DFT-r2SCAN run on Ti2Be17 (R-3m), spin-orbit: if heavy finished: logarithmic mean energy of the phonons that couple = 45.0 meV, product of λ and the phonons' mean square energy in r2SCAN, with any correction for spin-orbit coupling = 786 meV²
r²SCAN+rVV10 run on InMo3Re3Se8 (R3) finished: magnetic moment = 0.00 μB/atom